DFT-r2SCAN run on Mn4CrGaO7 [P63/mmc, #194] finished: net magnetic moment μ = 0.00 Bohr magnetons per atom
DFT-HSE06 run on NaLiMn2Se4 [Pm, #6] finished: net magnetic moment μ = 1.00 Bohr magnetons per atom
DFT (LDA) run on NbWV2S8 [P-6m2, #187], alternating spin-up and spin-down (0001) planes finished: net magnetic moment μ = 0.00 Bohr magnetons per atom
DFT-PBEsol run on Fe2Co3PtNi2 [Pmmm, #47] finished: net magnetic moment μ = 1.49 Bohr magnetons per atom
DFT-PBEsol run on Co2NCl [P3m1, #156] finished: net magnetic moment μ = 0.32 Bohr magnetons per atom
DFT-PBE run on HfCrN2 [P3m1] (remark: not the ground state) finished: net magnetic moment μ = 0.58 Bohr magnetons per atom
DFT-r2SCAN run on FeVO3 [R3c, #161] finished: net magnetic moment μ = 0.60 Bohr magnetons per atom; vs experiment: FeVO3 (phase not stated): saturation moment per atom 0.03 μB (4.2 K, at 11 kG, weak net moment, vibrating coil magnetometer)
DFT-r2SCAN run on TaNbMo2Co8 [P3m1, #156], ε_[1-100] = -1%, uniaxial (remark: doubtful) finished: net magnetic moment μ = 1.21 Bohr magnetons per atom